Computed values

PBEsol gives Pd2CoNi in P-6m2, hexagonal (fixed Fe2CoNi cell) a mean distance to the closest neighbouring atom of 2.454 Å and an average nearest-neighbor distance at the 12-coordinate Pd site of 2.464 Å.

PBEsol predicts that HfNbTi2O8 in P422 (-2.4% biaxial strain in the (100) plane, other dimensions held) (remark: doubtful: the cells may differ in a second way, such as a distortion that only some of them made, so their differences needn't come from the stated change) has a mean distance to the closest neighbouring atom of 1.904 Å, a minimum first-shell distance around Nb of 2.038 Å and a distance from niobium to the furthest atom in its first coordination sphere of 2.165 Å.

PBE+D3(BJ) gives CdF2 in P42/mnm (on the lattice of HgF2) (remark: doubtful) a mean distance to the closest neighbouring atom of 2.180 Å and an average nearest-neighbor distance at the 2-coordinate Cd site of 2.180 Å.

LDA predicts that BaSrRu2O6 in Imm2, orthorhombic ((001) biaxial strain, ε_∥ = +2%, ε_⊥ = 0) has a mean distance to the closest neighbouring atom of 2.102 Å, a minimum first-shell distance around Ru of 1.981 Å and a distance from ruthenium to the furthest atom in its first coordination sphere of 2.005 Å.

PBEsol predicts that SnCdSe2 in R3m (on the lattice of PbCdSe2) has a mean distance to the closest neighbouring atom of 2.711 Å and an average nearest-neighbor distance at the 4-coordinate Sn site of 2.928 Å.

PBEsol predicts that OsTeSe in Pmn21 (on the lattice of FeTeSe) has a mean distance to the closest neighbouring atom of 2.416 Å and an average nearest-neighbor distance at the 6-coordinate Os site of 2.453 Å.

r2SCAN gives Ta5V3N8 in Fmm2 (+3.38% shear strain between [001] and [100]) a mean distance to the closest neighbouring atom of 2.128 Å, a minimum first-shell distance around N of 2.111 Å and a distance from nitrogen to the furthest atom in its first coordination sphere of 2.235 Å.

PBEsol predicts that Sc4Ir7Co in C2/m, monoclinic (uniaxial [001] strain of +2.4%, laterally clamped) has a mean distance to the closest neighbouring atom of 2.669 Å, a minimum first-shell distance around Sc of 2.945 Å and a distance from scandium to the furthest atom in its first coordination sphere of 3.214 Å.

r2SCAN predicts that CaPd2 in Fd-3m, cubic (fixed CaAl2 cell) has a mean distance to the closest neighbouring atom of 2.986 Å and an average nearest-neighbor distance at the 6-coordinate Pd site of 2.824 Å.

PBE predicts that Cd3Ga in R-3m, rhombohedral (remark: doubtful) has a mean distance to the closest neighbouring atom of 2.956 Å, a unit-cell edge length a of 3.319 Å and a c-axis lattice parameter of 27.49 Å.

PBEsol predicts that MgZnO2 in P3m1, trigonal ((0001) biaxial strain, ε_∥ = -2.25%, ε_⊥ = 0) has a mean distance to the closest neighbouring atom of 1.942 Å, a minimum first-shell distance around O of 1.931 Å and a distance from oxygen to the furthest atom in its first coordination sphere of 1.956 Å.

rev-vdW-DF2 gives W3MoSe4Te4 in P3m1 (-3% biaxial strain in the (0001) plane, other dimensions held) a mean distance to the closest neighbouring atom of 2.606 Å, a minimum first-shell distance around Se of 2.526 Å and a distance from selenium to the furthest atom in its first coordination sphere of 2.541 Å.

r2SCAN predicts that SnSi6C3 in Cm, monoclinic ([100], [010] shear strain component = +1.8%) has a mean distance to the closest neighbouring atom of 1.936 Å, a minimum first-shell distance around C of 1.689 Å and a distance from carbon to the furthest atom in its first coordination sphere of 1.933 Å.

PBEsol gives Zn6S2Se3Te in P3m1, trigonal ([0001], [1-100] shear strain component = +4.5%) a mean distance to the closest neighbouring atom of 2.391 Å, a minimum first-shell distance around Zn of 2.304 Å and a distance from zinc to the furthest atom in its first coordination sphere of 2.619 Å.

LDA predicts that a sheet of NiOCl (fixed CrOCl cell) has a mean distance to the closest neighbouring atom of 2.023 Å, a z_max − z_min of the atomic positions of 4.692 Å and an average nearest-neighbor distance at the 4-coordinate Ni site of 1.956 Å.

PBE predicts that Ag2ScAlO4 in P-6m2, hexagonal (fixed Ag2GaAlO4 cell) has a mean distance to the closest neighbouring atom of 2.024 Å and an average nearest-neighbor distance at the 6-coordinate Sc site of 2.051 Å.